Simulation summary

MnP-type platinum silicide (001) surface, 11.8 Å film | PW91 | WF: 4.8 eV [experimental value: PtSi (Pnma): work function 5.4 eV (300 K)]
indium antimonide-I (110) surface, 9.3 Å film | PBEsol | electron affinity (EA): 3.9 eV [experimental value: electron affinity 4.59 eV (single crystal, (110) face, photoelectric threshold minus gap)]